First-principles data

* germanium (Ge) [Fd-3m], Ni on Ge's site at the 90° Shockley partial, Burgers vector 1/6⟨112⟩, line along ⟨110⟩, glide plane (111), core structure: glide set, with the single-period reconstruction, one defect per 16.1 Å of line: r2SCAN d_NN(Ni) at the dislocation core, q = -1 2.27 Å, Löwdin charge on Ni at the dislocation core in charge state -1 0.59 e, local magnetic moment of Ni at the dislocation core, charge state -1 (Hirshfeld partitioning) 0.42 μ_B, separation between the most favourable binding site and the centre of the dislocation core in charge state -1 1.3 Å, ΔV/V (Voronoi) of its most favorable site in the clean core (q = -1) -0.6 %
* Ni interstitial in a-HfAl₂O₅, defect charge -1, energetically preferred site of each cell, arithmetic mean over cells: r2SCAN (remark: this method missed its lab check; a learned potential made the glass) shortest Ni–X distance (X = any atom) 1.97 Å